Calculated properties

1. LiGe$_3$P$_3$ [Pmc2$_1$]: HSE06 hybrid DFT calculated band gap 1.48 eV
2. Sr$_2$B$_5$O$_9$(OH)·H$_2$O [P1]: r2SCAN meta-GGA first-order pressure coefficient of the electronic gap 97.0 meV/GPa, calculated V(dE_g/dV) -6.82 eV, calculated logarithmic volume derivative of the minimum direct bandgap -6.73 eV, bulk modulus 70.3 GPa
3. La$_2$PdScO$_6$ [C2/m]: r2SCAN meta-GGA per-atom electron population of the occupied Sc(3d) states 1.2, occupied Sc 3d band center relative to the valence band maximum -3.66 eV, per-atom electron population of the occupied O(2p) states 4.9, occupied O 2p band center relative to the valence band maximum -3.19 eV
4. C$_{26}$H$_{32}$N$_2$ [P$\bar{1}$]: r²SCAN with spin–orbit coupling valence-band spin splitting 0.00 meV, valence-band spin-splitting strength α$_v$ 0.00 eV Å, CB spin splitting 0.00 meV, SOC-induced spin-splitting parameter α (conduction band) 0.00 eV Å
5. C$_7$H$_4$N$_2$O$_2$Se [P2$_1$]: HSE06 hybrid DFT calculated band gap 2.96 eV
6. Pm$_3$MgAlS$_7$ [P6$_3$]: r2SCAN meta-GGA density-of-states mass of conduction electrons 4.1 m0, effective conduction band density of states (300 K) 2.1e+20 cm⁻³, energy difference between the first and second conduction bands 0.00 eV, m$_h$ 1.1 m0, DOS effective mass m*$_{DOS}$ (holes) 1.6 m0, N$_v$ at 300 K 5.1e+19 cm⁻³
7. hexagonal Mn$_5$Si$_3$: r2SCAN meta-GGA color coordinate L* 77, a* 1, b* (CIELAB color) 3, CIELAB chroma C* 3
8. KWF5 [C2/c]: r²SCAN+U per-atom electron population of the occupied K(3p) states 6.0, occupied K 3p band center relative to the valence band maximum -12.00 eV, per-atom electron population of the occupied W(5d) states 3.3, occupied W 5d band center relative to the valence band maximum -3.87 eV, per-atom electron population of the occupied F(2p) states 5.6, occupied F 2p band center relative to the valence band maximum -4.83 eV
9. MnCoNiZn [F-43m]: r²SCAN with spin–orbit coupling spin magnetisation 1.19 T
10. Na$_2$BaNiH$_8$ [P$\bar{3}$m1]: r²SCAN shifted to the HSE06 gap calculated optical absorption onset relative to E$_g$ 1.04 eV, energy at which direct absorption first reaches 10 per micrometre 4.77 eV, absorption coefficient at 589 nm from direct transitions 0.00 per μm, theoretical maximum power conversion efficiency of a 0.5 μm thick solar cell from direct absorption 4.3 %
11. LiScAs2O7 [C2]: HSE06 hybrid DFT calculated band gap 5.90 eV
12. LaCoPdAs2 [P4/nmm]: r2SCAN meta-GGA plasma energy ħω_p 3.90 eV, root-mean-square Fermi velocity 5.04 ×10⁵ m/s, ρ$_0$ × λ 16.8 ×10⁻¹⁶ Ω m², lowest plasma frequency ω$_p$ 2.76 eV, maximum plasma energy ħω_p 4.36 eV, ρλ along the most favorable axis 13.2 ×10⁻¹⁶ Ω m²